Sn$_{2}$OF$_{5}$ (C2/m, No. 12), Cl-for-O substitution (ClO), 1 out of 4
functional: r2SCAN
cell length a: 9.299 angstrom
b: 6.969 angstrom
lattice constant c: 8.510 angstrom
atomic volume change ΔΩ/Ω$_{0}$: 7.060 %

ZrAu6Ag (C2/m), neutral Ag vacancy, 32-atom cell
functional: PBEsol
density of states within about 0.4 eV of the Fermi energy: 0.428 states/eV per atom

Zr3CoGe2 (Pnma), (100) surface, 10.6 Å film
functional: LDA
vacuum work function: 4.25 eV

β-Ti$_{3}$Au (Pm-3n, No. 223), Ag-for-Ti substitution (AgTi), 1 out of 24
functional: r²SCAN+SOC
density of states within about 0.4 eV of the Fermi energy: 0.992 states/eV per atom

6H-carborundum, Te-for-Si substitution (TeSi) (site 1 of 3), 1 out of 24
functional: r2SCAN
cell length a: 3.103 angstrom
lattice constant c: 15.21 angstrom
average distance from the dopant site to its 4 nearest neighbors: 2.108 angstrom
atomic volume change ΔΩ/Ω$_{0}$: 2.280 %

zinc(II) selenide (P4$_{2}$/mnm, No. 136)
functional: MVS
median energy of optical excitations: 6.624 eV

titanium(IV) sulfide (I4$_{1}$/amd, No. 141), Ru-for-Ti substitution (RuTi), 1 out of 8
functional: WC
remark: doubtful: the moment doesn't fit the electron count, so bands are partly filled on this k-mesh
calculated HOMO-LUMO energy gap ΔE$_{HL}$: 0.000 eV

ScHfTe$_{4}$ (P2/m, No. 10), ultrathin sheet, layer count 2
functional: HSE12
calculated E$_{g}$: 0.00 eV

Nb$_{2}$FePd (P4/mmm, No. 123)
functional: MACE-MPA-0 (machine-learned potential)
remark: without LO-TO splitting
ω$_{max}$(Γ): 188 cm-1

ScGe$_{3}$ (Cmcm, No. 63)
functional: r2SCAN
heat of formation: -0.39 eV/atom

diiron silicide (P-3m1, No. 164), (11-20) face, film 7.8 angstroms in thickness
functional: r2SCAN
remark: doubtful
vacuum work function: 4.71 eV

Ta$_{5}$Pd (P4/mmm, No. 123), (101) face, film 12.4 angstroms in thickness
functional: HISS+SOC
density of states within about 0.2 eV of the Fermi energy: 0.706 states/eV per atom

Na$_{3}$Pt$_{10}$Si$_{5}$ (R32, No. 155), Au-for-Pt substitution (AuPt) (site 1 of 3), 1 out of 20
functional: r²SCAN+SOC
substitution energy E$_{sub}$: 0.31 eV

KCuTe (P-6m2, No. 187), (11-20) face, film 19.7 angstroms in thickness
functional: PBEsol
surface energy σ: 0.40 J/m^2

Na$_{2}$LaSbTe$_{2}$S$_{2}$ (P2/m, No. 10)
functional: r²SCAN+D3(BJ)-ATM
mean atomic volume: 28.7 Å3/atom

GdCuGa3 (I4mm), (100) surface, 6.1 Å film
functional: PBEsol
density of states within about 0.2 eV of the Fermi energy: 0.621 states/eV per atom
spin polarization near the Fermi level: -6.56 %
maximum spin magnetic moment on a single atom: 6.997 μ_B

Ni5InSe (P4/mmm), I substituting for Se, 1 in 4
functional: PBEsol
substitution energy E$_{sub}$: 1.96 eV

CoPt$_{2}$ (P-62m, No. 189), (10-10) face, film 12.6 angstroms in thickness
functional: PBEsol+DMFT
calculated E$_{g}$: 0.00 eV

Y$_{3}$Sc$_{2}$InN$_{6}$ (P-3m1, No. 164), neutral Y antisite on the Sc site (YSc), supercell size: 36 atoms
functional: DD-RSH-CAM
calculated max. energy gap near E$_{F}$: 1.483 eV
calculated HOMO-LUMO energy gap ΔE$_{HL}$: 1.483 eV

Zn$_{2}$SnGeAs$_{4}$ (I-4, No. 82), Si-for-Sn substitution (SiSn), 1 out of 5
functional: SevenNet-0 (machine-learned potential)
substitution energy E$_{sub}$: 0.06 eV

InAl5 (P4/mmm), (110) surface, 8.3 Å film
functional: PBEsol
remark: doubtful
density of states within about 0.2 eV of the Fermi energy: 0.409 states/eV per atom

Sc4BBi2 (I4/mmm)
functional: HSE06
density of states within about 0.4 eV of the Fermi energy: 0.502 states/eV per atom

Zr3O2, (10-11) film, about 12 Å thick, with Hf for the outermost Zr
functional: OFR2
density of states within about 0.2 eV of the Fermi energy: 0.537 states/eV per atom

NbMn$_{2}$S$_{6}$, ultrathin sheet
functional: r²SCAN+rVV10
vacuum work function: 5.54 eV